Within r2SCAN, Y4Mg2C [Cmmm] is found to have a mean Bader basin volume (Y) of 21.6 Å³, a mean Bader basin volume (Mg) of 36.6 Å³ and a mean Bader basin volume (C) of 21.1 Å³.
Within r2SCAN, Nb2Pd4Pt [C2/m] is found to have a theoretical band gap with spin-orbit coupling of 0.00 eV.
Within r²SCAN+rVV10, NaPb2LaBr8 [P2/m] is found to have a theoretical least direct gap with spin-orbit coupling of 2.87 eV.
Within r2SCAN, Pd8AlSi2 [C2/m] is found to have a volume of 14.5 Å³/atom.